| Crystal | Symmetry | Case | Theory | Calculated band gap [eV] |
|---|---|---|---|---|
| MgScCu₂ | - | (101̄0)-oriented film, ~11 Å thick, indexed on the ordered crystal's axes, outermost Cu replaced by Pd | HSE06 | 0.00 |
| HfZrTi₂Cu₄Si₈ | I4mm, #107 | - | r2SCAN | 0.00 |